the reaction MoOCl4* → MoOCl3* + Cl* on Mo(110) precovered with 10.7 Si per nm² (1.12 nm² cell) was studied in harmonic transition-state theory on rev-vdW-DF2 (remark: this method missed its lab check on clean surfaces' barriers; may be too fast, as any rise to the separated fragments isn't counted), where its log10 of the fraction of gas-phase collisions with the surface that lead to reaction at 300 °C equals 0.0.
the reaction RuO3* → RuO2* + O* on Ru(0001) precovered with 5.9 I per nm² (1.02 nm² cell) was studied in harmonic transition-state theory on RPBE//rev-vdW-DF2 (remark: the saddle has no imaginary mode on a rigid slab; any barrier to entering the layer is left out), where its log10 of the reactive sticking coefficient at 300 °C, neglecting site blocking by the layer equals 0.0.